DFT results

## In-Ga-Zn oxide (amorphous, 2:1:2 metal atomic ratio), Zn atom (bonded to 5 O; to 4 O without the defect; 3.31 Å from the defect) at an O vacancy with one H 3.2 Å away (charge -1; as H on metal; the missing O was bonded to 1 In, 1 Ga and 2 Zn; the metals nearest to the vacant site are Ga at 1.5 Å, In at 1.9 Å, Zn at 2.2 Å, In at 3.0 Å and In at 3.6 Å)
r2SCAN results
remark: not checked against measurements; a learned potential made the glass; metals trap two of the electrons, and in HSE06 such forms are almost never as stable as charge +1; without the cell's charged background, about 0.2 eV higher per unit of positive charge; with the core hole its sign may differ
initial-state Zn 1s binding-energy shift (relative to its element's mean in the defect-free film): -0.36 eV
initial-state Zn 1s binding-energy shift (relative to the same atom without the defect): -0.30 eV

## In-Ga-Zn oxide (amorphous, 1:2:1 metal atomic ratio), Zn atom (neighbours O at 1.85, 1.88, 2.13 and 2.25 Å; nearest metal Ga at 3.03 Å; 2.21 Å from the defect) at an O vacancy (charge +2; the missing O was bonded to 2 Ga and 2 Zn; nearest metals Ga at 2.1 Å, Zn at 2.2 Å, Zn at 2.5 Å, Ga at 2.6 Å and Ga at 3.4 Å)
r2SCAN results
remark: not checked against measurements; a learned potential made the glass; without the cell's charged background, about 0.2 eV higher per unit of positive charge; with the core hole its sign may differ
initial-state Zn 1s binding-energy shift (relative to its element's mean in the defect-free film): 0.96 eV
initial-state Zn 1s binding-energy shift (relative to the same atom without the defect): 1.02 eV

## amorphous Ga-Zn mixed oxide with a molar Ga-to-Zn ratio of 1:5, Zn atom (bonded to 4 O; 3.75 Å from the defect) at an O vacancy (charge 0; the missing O was bonded to 2 Ga and 1 Zn; nearest metals Ga at 1.3 Å, Ga at 1.5 Å, Zn at 2.6 Å, Zn at 3.1 Å and Zn at 3.1 Å)
r2SCAN results
remark: not checked against measurements; a learned potential made the glass; with the core hole its sign may differ
initial-state Zn 1s binding-energy shift (relative to its element's mean in the defect-free film): 0.27 eV
initial-state Zn 1s binding-energy shift (relative to the same atom without the defect): 0.57 eV

## amorphous Ga-Zn mixed oxide with a molar Ga-to-Zn ratio of 1:1, Zn atom (bonded to 4 O; 3.43 Å from the defect) at interstitial H (charge +1; as a hydroxyl; nearest metals Zn at 2.2 Å, Ga at 2.3 Å, Zn at 2.4 Å, Zn at 2.6 Å and Ga at 2.6 Å)
r2SCAN results
remark: not checked against measurements; a learned potential made the glass; without the cell's charged background, about 0.2 eV higher per unit of positive charge; with the core hole its sign may differ
initial-state Zn 1s binding-energy shift (relative to its element's mean in the defect-free film): 0.16 eV
initial-state Zn 1s binding-energy shift (relative to the same atom without the defect): 0.06 eV

## amorphous In-Ga-Zn oxide (In:Ga:Zn = 5:1:3), Zn atom (bonded to 4 O; 2.68 Å from the defect) at interstitial H (charge -1; as H on metal; nearest metals In at 1.8 Å, In at 1.9 Å, Zn at 2.7 Å, Zn at 3.4 Å and In at 3.4 Å)
r2SCAN results
remark: not checked against measurements; a learned potential made the glass; usually not the lowest form at this charge; includes a lasting rearrangement of the glass; without the cell's charged background, about 0.2 eV higher per unit of positive charge; with the core hole its sign may differ
initial-state Zn 1s binding-energy shift (relative to its element's mean in the defect-free film): 0.01 eV
initial-state Zn 1s binding-energy shift (relative to the same atom without the defect): -0.17 eV

## amorphous In-Zn mixed oxide with a molar In-to-Zn ratio of 1:1, Zn atom (with a share of the trapped electrons; neighbours O at 1.93, 2.03 and 2.15 Å; nearest metal In at 2.60 Å; 1.76 Å from the defect) at an O vacancy (charge 0; the missing O was bonded to 1 In and 2 Zn; nearest metals In at 1.2 Å, Zn at 1.8 Å, Zn at 1.8 Å, In at 3.4 Å and Zn at 3.5 Å)
r2SCAN results
remark: not checked against measurements; a learned potential made the glass; with the core hole its sign may differ
initial-state Zn 1s binding-energy shift (relative to its element's mean in the defect-free film): 1.04 eV
initial-state Zn 1s binding-energy shift (relative to the same atom without the defect): 1.27 eV

## amorphous In-Zn mixed oxide with a molar In-to-Zn ratio of 1:3, Zn atom (bonded to 4 O; 3.70 Å from the defect) at interstitial H (charge +1; as a hydroxyl; nearest metals Zn at 2.3 Å, In at 2.5 Å, In at 2.5 Å, In at 2.7 Å and In at 2.8 Å)
r2SCAN results
remark: not checked against measurements; a learned potential made the glass; without the cell's charged background, about 0.2 eV higher per unit of positive charge; with the core hole its sign may differ
initial-state Zn 1s binding-energy shift (relative to its element's mean in the defect-free film): 0.66 eV
initial-state Zn 1s binding-energy shift (relative to the same atom without the defect): -0.08 eV

## In-Ga-Zn oxide (amorphous, 2:1:3 metal atomic ratio), Zn atom (bonded to 4 O; 3.88 Å from the defect) at interstitial H (charge -1; as H on metal; nearest metals Zn at 1.7 Å, Zn at 1.7 Å, Zn at 2.5 Å, Zn at 2.7 Å and In at 3.0 Å)
r2SCAN results
remark: not checked against measurements; a learned potential made the glass; usually not the lowest form at this charge; includes a lasting rearrangement of the glass; without the cell's charged background, about 0.2 eV higher per unit of positive charge; with the core hole its sign may differ
initial-state Zn 1s binding-energy shift (relative to its element's mean in the defect-free film): 0.34 eV
initial-state Zn 1s binding-energy shift (relative to the same atom without the defect): 0.16 eV

## amorphous In-Ga-Zn oxide (In:Ga:Zn = 5:1:6), Zn atom (bonded to 4 O; 2.09 Å from the defect) at an O vacancy (charge +2; the missing O was bonded to 4 Zn; nearest metals Zn at 2.0 Å, Zn at 2.1 Å, Zn at 2.1 Å, Zn at 2.3 Å and Ga at 3.3 Å)
r2SCAN results
remark: not checked against measurements; a learned potential made the glass; without the cell's charged background, about 0.2 eV higher per unit of positive charge; with the core hole its sign may differ
initial-state Zn 1s binding-energy shift (relative to its element's mean in the defect-free film): 0.01 eV
initial-state Zn 1s binding-energy shift (relative to the same atom without the defect): 0.31 eV

## amorphous In-Zn mixed oxide with a molar In-to-Zn ratio of 1:5, Zn atom (neighbours O at 1.92, 1.95 and 1.98 Å; H at 1.76 Å; nearest metal Zn at 2.73 Å; 1.76 Å from the defect) at an O vacancy holding one H (charge +1; as H on metal; the missing O was bonded to 4 Zn; nearest metals Zn at 1.9 Å, Zn at 2.0 Å, Zn at 2.0 Å, Zn at 2.6 Å and In at 3.0 Å)
r2SCAN results
remark: not checked against measurements; a learned potential made the glass; without the cell's charged background, about 0.2 eV higher per unit of positive charge; with the core hole its sign may differ
initial-state Zn 1s binding-energy shift (relative to its element's mean in the defect-free film): 0.67 eV
initial-state Zn 1s binding-energy shift (relative to the same atom without the defect): 0.88 eV

## In-Ga-Zn oxide (amorphous, 1:1:4 metal atomic ratio), Zn atom (bonded to 4 O; 3.70 Å from the defect) at an O vacancy holding two H (charge +2; as one H on metal and a hydroxyl; the missing O was bonded to 1 In, 1 Ga and 2 Zn; nearest metals Ga at 1.9 Å, Zn at 2.0 Å, In at 2.6 Å, Ga at 3.3 Å and Zn at 3.5 Å)
r2SCAN results
remark: not checked against measurements; a learned potential made the glass; the structure isn't a minimum in HSE06; without the cell's charged background, about 0.2 eV higher per unit of positive charge; with the core hole its sign may differ
initial-state Zn 1s binding-energy shift (relative to its element's mean in the defect-free film): 0.24 eV
initial-state Zn 1s binding-energy shift (relative to the same atom without the defect): 0.24 eV

## In-Ga-Zn oxide (amorphous, 3:1:1 metal atomic ratio), Zn atom (bonded to 4 O; 3.94 Å from the defect) at an O vacancy (charge +2; the missing O was bonded to 3 In and 1 Zn; nearest metals In at 2.2 Å, In at 2.4 Å, Zn at 2.7 Å, In at 2.7 Å and Zn at 2.9 Å)
r2SCAN results
remark: not checked against measurements; a learned potential made the glass; without the cell's charged background, about 0.2 eV higher per unit of positive charge; with the core hole its sign may differ
initial-state Zn 1s binding-energy shift (relative to its element's mean in the defect-free film): 0.04 eV
initial-state Zn 1s binding-energy shift (relative to the same atom without the defect): 0.03 eV